First-principles data

| Compound | Symmetry | System | Theory | Remark | Result |
|---|---|---|---|---|---|
| orthorhombic InGa2P2As | Imm2 | (100) slab, 6.1 Å thin film | HSE06@PBE | - | E_vac − E_CBM 4.41 eV |
| rhombohedral gallium indium oxide (GaInO3) | R-3 | (0001) slab, 18.8 Å thin film | DFT (LDA) | - | ionization potential 6.58 eV |
| monoclinic ordered MnSi0.5Ge0.5 | P21 | (100) slab, 4.6 Å thin film | CHGNet 0.3.0 (machine-learned potential) | - | E_surf 0.89 J/m^2 |
| ScInN2 | P4/mmm | Ge substituting for N (next to 2 In and 4 Sc), 1 in 16 | DFT-PBE | doubtful: it includes the strain energy of another functional's geometry | substitution energy 5.18 eV |
| monoclinic KSbSe2 | P2/c | (001) slab, 12.5 Å thin film | DFT-PBE | - | mean NN distance 2.762 Å; film thickness measured between the outermost atomic centers 9.874 Å; min. internuclear distance 2.513 Å |
| orthorhombic ordered GeS0.5Se0.5 | Pmc21 | nanosheet, number of layers: 3 | rVV10 | doubtful | E_vac − E_CBM 3.58 eV |
| monoclinic Ta3SbO10 | Pm | neutral native O interstitial (O_{i}), 28-atom supercell, elemental reference states | DFT-r2SCAN | doubtful: it includes the strain energy of another functional's geometry | formation enthalpy 1.16 eV |
| rhombohedral titanium aluminum oxide (TiAlO3) | R3c | - | revPBE | - | calculated electronic band gap 0.00 eV |
| TiMoCo2Si2 | Pmn21 | (100) surface, 7.2 Å film | DFT-r2SCAN | - | vacuum work function 4.57 eV |
| TiSn2Se6 | P-3m1 | neutral Li interstitial, 36-atom cell, from the pure elements | DFT (LDA) | doubtful: it includes the strain energy of another functional's geometry | formation enthalpy -1.95 eV |
| rhombohedral intermetallic Zr2IrAuSn2 | R3m | (11-20) slab, 4.5 Å thin film | r2SCAN+D3(BJ)-ATM | - | ionization potential 4.17 eV |
| Sc3Al | P63/mmc | - | DFT-PBEsol | - | enthalpy of formation -0.28 eV per atom |
| rhombohedral scandium indium gallium oxide (ScIn2GaO6) | R3 | - | DFT-PBE | - | density 6.026 g/cm3; mean NN distance 2.070 Å; unit cell dimension a 5.407 Å; unit-cell edge length c 14.38 Å; average nearest-neighbor distance around In (CN = 6) 2.217 Å; average nearest-neighbor distance around Ga (CN = 6) 2.058 Å |
| trigonal ordered Mg0.25Hg0.25Zn0.5S | P3m1 | (11-20) slab, 7.8 Å thin film | HSE06@PBE | - | calculated direct gap Eg,dir 2.992 eV |
| intermetallic Co2Ni2Cu | - | (001) thin film, thickness: approx. 12 Å, indexing: ordered cell, substitution: Ru for outermost Co | DFT-PBEsol | - | net magnetic moment μ 0.55 μ_B/atom |
| cubic cobalt sulfoantimonide (CoSbS) | P213 | - | PET-OMat-S (machine-learned potential) | - | enthalpy of formation -0.36 eV per atom |